| Compound | Space group | System | Theory | Remark | Result |
|---|---|---|---|---|---|
| RuCu3Al8 | C222, #21 | under biaxial strain of +3.6% in the (010) plane, other dimensions fixed | GGA-PBEsol | - | density of states within about 0.4 eV of the Fermi level 0.431 states/eV per atom; mean in-plane stress, positive in tension 7.253 GPa |
| Fe3AlGe2 | P6/mmm, #191 | spin-paired calculation | WC | - | density of states within about 0.4 eV of the Fermi level 1.560 states/eV per atom |
| V6MnCo | Cmmm, #65 | biaxially strained by -0.75% in the (010) plane | r2SCAN+rVV10 | - | density of states within about 0.4 eV of the Fermi level 0.821 states/eV per atom; energy relative to the unstrained cell 1.983 meV/atom; mean in-plane stress, positive in tension -3.513 GPa |
| Ta8SeS3 | I4mm | at 6 GPa | LDA (VWN) | - | density of states within about 0.4 eV of the Fermi level 0.505 states/eV per atom |
| HfZr2Ru4Ge2Si2 | Immm | on the lattice of HfZr2Ni4Ge2Si2 | GGA-PBEsol | - | density of states within about 0.4 eV of the Fermi level 0.540 states/eV per atom; shear modulus (Hill average) 76.10 GPa; Young's modulus (Hill average) 210.1 GPa; Poisson's ratio (Hill average) 0.381; longitudinal speed of sound in a polycrystal 6.203 km/s; transverse speed of sound in a polycrystal 2.723 km/s |
| C12H16Cl2AuN4O2 | P-1 | at 8 GPa | BEEF-vdW | doubtful: the average over energy may be far from the value at the Fermi level itself, and can even change the other way | density of states within about 0.4 eV of the Fermi level 0.072 states/eV per atom |
| AuSbAs | P213, #198 | - | SCAN | - | density of states within about 0.4 eV of the Fermi level 0.387 states/eV per atom |
| FeBi3O7 | C2221 | - | r²SCAN | not the ground state | density of states within about 0.4 eV of the Fermi level 0.261 states/eV per atom; spin polarisation near the Fermi level 33.61 %; largest spin moment on one atom 2.992 μB |
| Cu7S5SeTe | R3m, #160 | at p = 3 GPa | r²SCAN | - | density of states within about 0.4 eV of the Fermi level 0.718 states/eV per atom |
| Ta2WNbSe8 | P-6m2, #187 | - | r2SCAN+D3(BJ) | - | density of states within about 0.4 eV of the Fermi level 0.517 states/eV per atom |
| CGe13Si2 | P3m1, #156 | biaxially strained by +2% in the (0001) plane | LDA | - | density of states within about 0.4 eV of the Fermi level 0.092 states/eV per atom |
| Ti2NbCo6Ni3 | R3m, #160 | - | SCAN | - | density of states within about 0.4 eV of the Fermi level 0.907 states/eV per atom |